LC-ωPBE-D3(BJ)/SMD//B3LYP-D4 with no outer waters gives the aqueous complexation reaction [Ru(H$_2$O)$_6$]³⁺ + C$_2$H$_4$NO$_2$⁻ = [Ru(C$_2$H$_4$NO$_2$)(H$_2$O)$_4$]²⁺ + 2 H$_2$O (ligand, in any protonation state: acetohydroxamate) (remark: the same calculation in ωB97M-V/SMD missed its lab check; the method's mean absolute error on like measurements is 8.8 log units) a log10 of the association constant at 25 °C of 33.1.
transition-state theory on optB88-vdW//r²SCAN+rVV10 predicts that the reaction RuCp2 → C10H9Ru* + H* (by C-H scission, on the surface's metal atoms; RuCp2 = bis(cyclopentadienyl)ruthenium) at a full inhibitor layer of aniline (bound by aniline → C6H6N* + ½ H2; 4.5 per nm²), less one molecule per cell, on bare TiN(100) (1.78 nm² cell, gas at 10 Pa) (remark: not checked against measurements; an unconfirmed saddle; assumes that the H is carried off; other bonds change too; with estimated vibrations) has a common logarithm of the net per-site reaction rate in s⁻¹ at 150 °C, competition from other reactions ignored of -0.7, a common logarithm of the net per-site reaction rate in s⁻¹ at 250 °C, competition from other reactions ignored of 1.8 and a common logarithm of the net per-site reaction rate in s⁻¹ at 350 °C, competition from other reactions ignored of 2.7.
ωB97X-D3(BJ) predicts that gaseous HfH2Cl⁺ (singlet, cation of: chlorodihydridohafnium) has a Hf–H distance (center to ligand) of 1.792 Å, a Hf–Cl separation of 2.229 Å, a smallest Cl–Hf–H valence angle of 102 °, a largest chlorine–hafnium–hydrogen bond angle of 103 ° and a H–Hf–H angle of 104 °.
transition-state theory on ωB97M-V//r²SCAN+rVV10 gives the reaction O-H* + Hf(OiPr)4 → O-Hf(OiPr)3* + iPrOH (Hf(OiPr)4 = tetraisopropoxohafnium) on amorphous TiO2 with 4.1 OH per nm² (1.46 nm² cell, gas at 10 Pa) (remark: r2SCAN+rVV10 missed its lab check on sticking probabilities; includes a surface proton's move; no saddle was found; one patch of a glass that a learned potential made; the path is probably at a poor site) a common logarithm of the net per-site reaction rate in s⁻¹ at 150 °C, competition from other reactions ignored of 1.2, a common logarithm of the net per-site reaction rate in s⁻¹ at 250 °C, competition from other reactions ignored of 4.0, a common logarithm of the net per-site reaction rate in s⁻¹ at 350 °C, competition from other reactions ignored of 4.0 and a common logarithm of the net per-site reaction rate in s⁻¹ at 450 °C, competition from other reactions ignored of 4.0.
r2SCAN predicts that an interstitial iridium atom in monoclinic hafnium oxide in P2$_1$/c, No. 14 (net spin 1 μB at charge +2 and 0 μB at charge +1) (remark: such energies were too low in their lab check) has a photon energy of vertical emission on electron capture at charge +2, if radiative of 2.02 eV and a vertical defect-to-conduction-band transition energy, initial charge +1 of 3.83 eV.
DD-RSH-CAM gives an interstitial manganese atom in polar orthorhombic zirconia (remark: a lower state may be missing; this method missed its lab check on levels) a ZPL position for electron capture by a center of charge +3 of 3.59 eV, a relaxation energy E$_{rel}$ (electron capture, initial charge +3) of 1.61 eV, an average phonon energy ⟨ħω⟩ for electron trapping at a defect of charge +3 of 78 meV, a classical barrier for nonradiative electron capture in the +3 charge state of 0.61 eV, a photoluminescence peak energy for radiative recombination of a conduction-band electron with the defect in charge state +3 of 1.99 eV and a FWHM at 300 K of the luminescence from electron capture by a centre of charge +3 of 0.88 eV.
PBE0-D3(BJ)//ωB97X-D3(BJ) gives e + RuH(CO)$_2$ → CO + RuH(CO)+ + 2e (dissociative ionization, gas phase) (remark: not checked against measurements) an E$_{th}$ (thermochemical, 0 K) of 9.80 eV.
r²SCAN+rVV10//rev-vdW-DF2 predicts that the cleavage of one Al–F bond in adsorbed Al(N(CH$_3$)$_2$)F$_2$ to give adsorbed Al(N(CH$_3$)$_2$)F and F on Al-terminated Al$_3$Ti(110) (remark: this method puts whole depositions too far uphill) has a reaction energy with each species adsorbed separately of 0.58 eV.
r²SCAN+rVV10//rev-vdW-DF2 gives the reaction SiHBr* → SiBr* + H* on Si-terminated hexagonal MoSi2(10-11) (remark: not checked against measurements) a reaction energy with each species adsorbed separately of -0.58 eV.
r2SCAN predicts that an O atom (bonded to 2 In and 2 Zn; 3.06 Å from the defect) at an O vacancy (charge 0; the missing O was bonded to 1 In, 1 Ga and 1 Zn; nearest metals Zn at 1.5 Å, Ga at 1.7 Å, In at 2.7 Å, Zn at 3.2 Å and Zn at 3.4 Å) in amorphous InGaZnO_x (In/Ga/Zn molar ratio 5/1/6) (remark: not checked against measurements; a learned potential made the glass; it may ionize in a larger cell; with the core hole its sign may differ) has an initial-state O 1s core-level shift (CLS) from the mean O binding energy in the defect-free film of 0.11 eV and an O 1s binding energy shift in the initial-state approximation, relative to the same atom without the defect of -0.06 eV.
ωB97M(2)//PBE0-D3(BJ) predicts that the gas-phase reaction InEt3 → InHEt2 + C2H4 (remark: not checked against measurements) has a reaction enthalpy ΔH$_r$ at T = 298 K of 99.9 kJ/mol.
DD-PBE0 on HSE06 geometries predicts that a chlorine dopant on a carbon site in 3C-silicon carbide in F$\bar{4}$3m, No. 216 (3C polytype, charge +2, spin 1/2, about Td symmetry, nucleus: C with 4 Si at 1.82 to 1.92 Å, 1.82 Å from the atom with the most spin, mean of 12 alike) (remark: the cell is far too small for this state) has a ¹³C isotropic hyperfine parameter a$_{iso}$ of 3.65 MHz, a ¹³C anisotropic hyperfine parameter b (A∥ = a + 2b) of -0.23 MHz and a Voronoi atomic spin population ρ of 0.003 electrons.
RPBE//r²SCAN+rVV10 gives the etch step *In + *OH + HBr(g) → *In-Br + H2O(g) (HBr turning OH into H2O, with its Br going to In; once the site has reacted with 1 HBr) on bare amorphous InGaZnO4 (1.16 nm² cell) (remark: not checked against measurements; one patch of a glass that a learned potential made; other bonds change too; the reference surface relaxed to a lower form) a ΔE$_{rxn}$ (separated reactants → separated products) of -0.37 eV, a reaction energy before product desorption, relative to the separated reactants of -1.24 eV and an E$_{des}$(product) of 0.87 eV.
HSE06 gives H interstitial near the amorphous HfO$_2$/amorphous InGaZnO$_4$ interface (5.4 Å into the amorphous InGaZnO4 from interface 2, bonded to 1 O at charge +1, bonded to 1 O at charge -1) (remark: one site in one model; a metastable level; the glass itself may hold the carrier; the H stays a proton, with its electrons on the stack's own atoms; this method missed its lab check) a trap energy E$_T$ − E$_V$ for the 0/-1 transition, with respect to the a-InGaZnO$_4$ valence band of 2.35 eV, a (0/-1) charge transition level below the CBM of amorphous InGaZnO$_4$ of 0.27 eV, a trap energy E$_T$ − E$_V$ for the 0/-1 transition, with respect to the a-HfO$_2$ valence band of 1.80 eV and a (0/-1) charge transition level below the CBM of amorphous HfO$_2$ of 3.76 eV.
rev-vdW-DF2 predicts that dissociation of adsorbed SiH$_2$OC(CH$_3$)(CHC(CH$_3$)(O)) into acac* and SiH$_2$* on Rh(211) (acac: acetylacetonate) (remark: not checked against measurements) has a reaction energy with each species adsorbed separately of 0.04 eV.
rev-vdW-DF2 predicts that C$_2$H$_4$ adsorbate on Si-terminated RhSi(011) with the MnP structure (lattice axes b < a < c) has a shortest C–Si bond length between adsorbate and surface of 1.95 Å, a C-H bond length of the adsorbed species of 1.10 Å and an internal C-C bond length of the adsorbate of 1.57 Å.
scalar-relativistic r²SCAN predicts that a single gas-phase pair of neutral He and F atoms (lowest electronic state found, relative to the separate atoms) (remark: not checked against measurements) has an interaction energy at a separation of 0.6 Å of 24.94 eV, an interaction energy at a separation of 0.7 Å of 16.22 eV, an interaction energy at a separation of 0.8 Å of 11.27 eV, an interaction energy at a separation of 0.9 Å of 7.682 eV, an interaction energy at a separation of 1 Å of 5.073 eV and an interaction energy at a separation of 1.1 Å of 3.302 eV.
PBEsol on r²SCAN+rVV10 geometries predicts that a short-circuited Pd(111)/Hf$_{0.5}$Zr$_{0.5}$O$_2$(001)/Pd(111) capacitor with a polar Pca2_1 film (8 cation planes thick, ordered alloy, fcc Pd strained to fit the film, abrupt single-domain model, polarization counted from cubic fluorite) (remark: the same calculation in HSE06 missed its lab check; the electrode is strained by up to 5.4%) has an electron Schottky barrier height with polarization pointing away from the interface of 2.18 eV, an electron injection barrier at the electrode to which the polarization points of 2.48 eV, a hole barrier Φ$_h$ at the interface with negative bound polarization charge of 1.86 eV and a hole Schottky barrier height with polarization pointing toward the interface of 1.56 eV.
ωB97M-V//ωB97X-D3(BJ) predicts that the gas-phase protolysis SiH3N(CH3)2 + HCOOH → SiH2(N(CH3)2)(OCHO) + H2 has a κ$_{Eckart}$ (highest TS, 100 °C) of 1.5, a κ$_{Eckart}$ (highest TS, 200 °C) of 1.3, a κ$_{Eckart}$ (highest TS, 300 °C) of 1.2 and a κ$_{Eckart}$ (highest TS, 400 °C) of 1.1.
detailed balance with unit sticking on rev-vdW-DF2 predicts that TiBr$_4$ adspecies on the Si termination of C54 TiSi$_2$(111) (remark: this method missed its lab check on binding energies; some starts fell apart, so it may be short-lived) has a log₁₀ of the desorption rate coefficient in s⁻¹ at 200 °C of 7.1, a log₁₀ of the desorption rate coefficient in s⁻¹ at 300 °C of 8.7 and a log₁₀ of the desorption rate coefficient in s⁻¹ at 400 °C of 9.8.
r²SCAN+rVV10//rev-vdW-DF2 gives cyclo[CCH(O)CH$_2$CH$_2$CCHCH$_2$CH]_ad → CCHCH$_2$CHCCH$_2$CH$_2$CHO_ad on the (111) surface of Ir (remark: the same calculation in rev-vdW-DF2 missed its lab check) an energy barrier for the surface reaction from the adsorbed initial state of 0.88 eV.
r²SCAN-D4//ωB97X-D3(BJ) predicts that dissociative electron ionisation of an isolated AsH$_2$(NCO) molecule giving neutral AsH(NCO), H⁺ and 2 outgoing electrons (remark: not checked against measurements) has an E$_{th}$ (thermochemical, 0 K) of 16.44 eV.
DD-r²SCAN gives interstitial Mn in diamond cubic Si in Fd-3m (in its lowest form at each charge) a relaxation volume in charge state 0 of 2.8 Å³, a slope of the defect formation energy versus biaxial strain in the (001) plane (tensile positive) for charge state 0 of -22 meV/%, a lowest slope of formation energy vs. tensile strain among defect orientations, uniaxial stress along [110], charge 0 of -18 meV/% and a dE_f/dε for uniaxial stress ∥ [110] (ε > 0 in tension, q = 0, max. over orientations) of -3 meV/%.
transition-state theory on optB88-vdW//r²SCAN+rVV10 predicts that the reaction [C2H5O]* + MoF6 → F* + [C2H5O]MoF5 at a full inhibitor layer of ethanol (bound by EtOH + OH* → C2H5O* + H2O; 3.4 per nm²), less one molecule per cell, on amorphous SiO2 with 4.1 OH per nm² (1.45 nm² cell, gas at 10 Pa) (remark: not checked against measurements; one patch of a glass that a learned potential made; the slab has a lower form; with estimated vibrations) has a log10 k$_{fwd}$ (k$_{fwd}$ in s⁻¹, adsorbed reactant) at 400 °C of 1.5.
ωB97X-D3(BJ) predicts that gaseous TaF5(NMe3)⁻ (doublet, anion of: pentafluoro(trimethylamine)tantalum) has a net atomic charge of tantalum in the Hirshfeld scheme of 0.55 e, a minimum Hirshfeld charge on a single F atom of -0.36 e, a most positive Hirshfeld charge on a single F atom of -0.28 e, a Hirshfeld charge on the trimethylamine ligand of 0.07 e, a Ta Hirshfeld spin population of 0.79 and a min. Hirshfeld spin on one F atom of 0.00.
r²SCAN-D4//PBE0-D3(BJ) predicts that the gas-phase reaction InCp + H2O → In(OH) + CpH (remark: not checked against measurements; the saddle lies below the separated products; the barrier from the reactants' complex may be much higher) has a Δ‡H (one step, 298 K, from separated reactants) of 45.7 kJ/mol.
RPBE ΔSCF on r²SCAN+rVV10 geometries gives a C atom (in CH3O3S; bonded to 3 H and S) of reacted MeSO3H (split into CH3O3S (on Mo) and H (on O)) on half-monolayer (2×1) phase of O in triply coordinated sites on Mo(110) (coverage 0.89 per nm²) (remark: not checked against measurements; other products may be lower; the hole is probably overscreened in this small cell) a core-level C 1s binding-energy shift (relative to C bonded to 3 H and S in gaseous MeSO3H, after adding the adsorbate-free surface's work function) of -0.92 eV.
PBEsol gives In/Ta co-substituted Pca2₁ HfO$_2$ (In on 3.12% of cation sites, Ta on 3.12% of cation sites) (stress-free, one quasi-random Hf30InTaO64 cell, uniform polarization reversal with oxygen crossing the cation planes, through Pbcm) (remark: the same calculation in r2SCAN+rVV10 missed its lab check; real films switch at far lower fields) a homogeneous-switching coercive field from the path's steepest slope, forward of 19.5 MV/cm and an intrinsic coercive field from the maximum slope of the switching path, backward of 20.7 MV/cm.
LAK on r²SCAN geometries predicts that SiGe (F-43m) with B on 6.25% of the Si sites (1.5×10²¹ cm⁻³) (ordered alloy, periodic array of neutral dopants, at the undoped r2SCAN lattice, no spin-orbit coupling) (remark: not checked against measurements) has a folding-corrected band slope dE/dk at the Fermi surface relative to the undoped band's of 1, a retained spectral weight (unfolded band, Fermi surface) of 99 %, a B character of the band at the Fermi surface of 3.6 % and a host band weight on the substitution site before doping (at the Fermi surface) of 2.6 %.
RPA@PBEsol//r²SCAN+rVV10 gives TiCl4 adsorbed on GaN(0001), with OH on three in four of the top Ga atoms and H2O on the rest (coverage 0.95 per nm², intact) (remark: not checked against measurements; partly dissociated, with a bond stretched by over 18%; the slab has an unscreened polarization field; the surface is metastable, as it has a lower form; a bond of the surface opens) a ΔE$_{ads}$ (negative means binding) of -1.10 eV.
r2SCAN predicts that wurtzite GaN with Mg on 4.17% of the cation sites and Sn on 4.17% of the cation sites (stress-free, one quasi-random Ga44Mg2Sn2N48 cell) (remark: the same calculation in r2SCAN+rVV10 missed its lab check) has an ordinary component of the high-frequency dielectric tensor, E ⊥ c of 5.44 and an ion-clamped dielectric constant parallel to c of 5.60.
ωB97M-V//ωB97X-D3(BJ) predicts that the gas-phase dissociative ionization e⁻ + LaCl3(NHMe2) → LaCl3 + HNMe2⁺ + 2 e⁻ (remark: not checked against measurements) has an E$_{th}$ (thermochemical, 0 K) of 9.63 eV.